Computed values

Crystal; Space group; Case; Functional; Remark; Result; measured
Sc3CuO6; P-1; -; MACE-MPA-0+D3(BJ) (machine-learned potential); -; formation enthalpy -2.95 eV per atom; -
Ti5GeSb2; I4/mcm; -; PET-OMat-S (machine-learned potential); -; "G_VRH 56.92 GPa; Young's modulus (Voigt–Reuss–Hill average) 146.6 GPa; C11 211.6 GPa; C12 82.63 GPa; C13 65.92 GPa; C33 189.3 GPa"; -
In2Ga2Al2AsSb5; P1; -; PBEsol; -; V/N 29.6 Å^3/atom; -
MgO2; Pa-3; Li substituting for Mg, 1 in 16; r2SCAN+D3(BJ)-ATM; -; "net spin magnetic moment per cell 1 Bohr magnetons; largest atomic spin magnetic moment 0.070 Bohr magnetons"; -
Cd2HgTe3; Cc; -; HSE06; -; calculated lowest direct band-gap energy E_dir 0.948 eV; -
ordered Y2Se2.5Te0.5; C2/m; neutral antisite Te on the Se sublattice (site 2 of 3), 30-atom cell; HSE06; -; "calculated largest eigenvalue gap in the neighborhood of the Fermi level 0.757 eV; calculated E_LUMO − E_HOMO 0.757 eV"; -
SnGeTe3; -; In substituting for Ge in a sheet, 1 in 6; PBEsol; doubtful: the average over energy may be far from the value at the Fermi level itself, and can even change the other way; density of electronic states g(E) within roughly 0.4 eV on either side of the Fermi level 0.391 states/eV per atom; -
MgCd2Se3(10-10) slab; P-3m1; 6.8 Å film; HSE06; -; conduction band minimum below the vacuum level 3.50 eV; -
Ta2PdAl3; P63/mmc; -; HISS; -; density of electronic states g(E) within roughly 0.4 eV on either side of the Fermi level 0.283 states/eV per atom; -
fluorite plutonia; -; neutral vacant O site, 24-atom cell; TM; doubtful; "density of electronic states g(E) within roughly 0.4 eV on either side of the Fermi level 0.835 states/eV per atom; degree of spin polarisation around E_F 99.79 %"; -
Y3Au4Ga2; C2/m; -; r2SCAN+SOC; -; density of electronic states g(E) within roughly 0.2 eV on either side of the Fermi level 0.482 states/eV per atom; -
B1 indium mononitride; -; neutral F interstitial, 32-atom cell; PBEsol; -; density of electronic states g(E) within roughly 0.4 eV on either side of the Fermi level 0.246 states/eV per atom; -
hafnium disilicide; C2/c; Nb substituting for Hf, 1 in 10; r²SCAN; -; "unit cell dimension a 3.646 angstrom; b-axis lattice constant 14.53 angstrom; unit cell dimension c 3.636 angstrom; average bond length at the dopant site (10 nearest neighbors) 2.752 angstrom; relative change in mean atomic volume -0.836 %"; -
RhPt4; R-3m; (10-11) surface, 9.5 Å film; AM05; -; density of electronic states g(E) within roughly 0.2 eV on either side of the Fermi level 1.901 states/eV per atom; -
TaSnS2Se2; P-3m1; Br substituting for S, 1 in 8; OFR2; -; density of electronic states g(E) within roughly 0.4 eV on either side of the Fermi level 0.421 states/eV per atom; -
Rb4IrO4(010) slab; C2/m; 12.9 Å film; LDA; -; largest atomic spin magnetic moment 1.470 Bohr magnetons; -
MgZr3C2; P63/mmc; N substituting for C, 1 in 12; MS1; doubtful: it includes the strain energy of another functional's geometry; substitution energy E_sub -1.84 eV; -
Rb2LiCoCl6; P-3m1; neutral H interstitial, 30-atom cell; B1WC; -; "net spin magnetic moment per cell 9 Bohr magnetons; largest atomic spin magnetic moment 2.906 Bohr magnetons"; -
CaBi2S4; R-3m; sheet, 2 layers; HSE06+D3; -; ionization energy 6.70 eV; -
Cd3ZnSTe3(11-20) slab; R3m; 8.8 Å film; r²SCAN; -; ionization energy 5.67 eV; -
ZrPtPd2; P4/mmm; Na substituting for Zr, 1 in 8; r2SCAN+SOC; doubtful: the average over energy may be far from the value at the Fermi level itself, and can even change the other way; density of electronic states g(E) within roughly 0.4 eV on either side of the Fermi level 0.314 states/eV per atom; -
SrTi3O7; P21/m; -; r²SCAN; -; formation enthalpy -3.42 eV per atom; -
Zr2SOH2Br2; Pm; -; r2SCAN+D3(BJ); -; calculated E_gap 2.67 eV; -
beta-hafnium molybdate; C2/c; vanadium substituting for Mo, 1 in 8; r²SCAN; -; "net spin magnetic moment per cell 1 Bohr magnetons; largest atomic spin magnetic moment 0.709 Bohr magnetons"; -
Mg2Cd2ZnTe5; I-4m2; In substituting for Cd, 25% In; r²SCAN; doubtful: the moment doesn't fit the electron count, so bands are partly filled on this k-mesh; "net spin magnetic moment per cell 0.750 Bohr magnetons; largest atomic spin magnetic moment 0.185 Bohr magnetons"; -
Ca2Zn4InGa3; P-4m2; -; vdW-DF2; -; density of electronic states g(E) within roughly 0.4 eV on either side of the Fermi level 0.362 states/eV per atom; -
NdCuSi; P63/mmc; -; PBEsol+U+D3(BJ); -; "density of electronic states g(E) within roughly 0.2 eV on either side of the Fermi level 0.456 states/eV per atom; degree of spin polarisation around E_F 43.63 %; largest atomic spin magnetic moment 3.014 Bohr magnetons"; -
c-boron nitride; -; Co substituting for B, 6.25% Co; DD-RSH-CAM; doubtful; calculated largest eigenvalue gap in the neighborhood of the Fermi level 4.243 eV; undoped BN (zincblende, F-43m): band gap = 6.4 eV (300 K, indirect)
Cu3GaAl2Se6; C2; P substituting for Se (site 4 of 6), 1 in 12; HSE06; -; "calculated largest eigenvalue gap in the neighborhood of the Fermi level 1.729 eV; calculated E_LUMO − E_HOMO 0.000 eV"; -
NbRu3Ni2Al4; Amm2; -; r2SCAN+rVV10; -; density of electronic states g(E) within roughly 0.2 eV on either side of the Fermi level 0.472 states/eV per atom; -
PbFCl-type europium oxide chloride; P4/nmm; N substituting for O, 1 in 8; HSE06; -; substitution energy E_sub 5.74 eV; -
Ba3Cu2Si4; C2/m; (001) surface, 8.7 Å film; r²SCAN; -; workfunction 3.01 eV; -